formula, symmetry, theory, result, experimental value
In₄BSb₅, No. 160, PET-OMat-S (machine-learned potential), "c44 18.08 GPa; Hill-averaged Poisson ratio 0.322; empirically estimated Vickers hardness 2.566 GPa; longitudinal sound speed in the polycrystalline material 3.440 km/s; speed of sound (shear waves, polycrystal) 1.764 km/s; θD from elastic constants 183.8 K", -
Ga₂InBiO₆, No. 164, SevenNet-0+D3(BJ) (machine-learned potential), "c44 79.18 GPa; Hill-averaged Poisson ratio 0.348; longitudinal sound speed in the polycrystalline material 5.609 km/s; speed of sound (shear waves, polycrystal) 2.708 km/s; θD from elastic constants 389.2 K", -
SnCdO₃, No. 155, MACE-MPA-0 (machine-learned potential), "c44 45.89 GPa; Hill-averaged Poisson ratio 0.346; longitudinal sound speed in the polycrystalline material 5.388 km/s; speed of sound (shear waves, polycrystal) 2.611 km/s; θD from elastic constants 368.1 K", "SnCdO3 (perovskite structure, Pnma): longitudinal speed of sound = 6.33 km/s (polycrystal), transverse speed of sound = 3.38 km/s (polycrystal)"
In₃TiO₆, No. 146, SevenNet-l3i5 (machine-learned potential), c44 47.15 GPa, -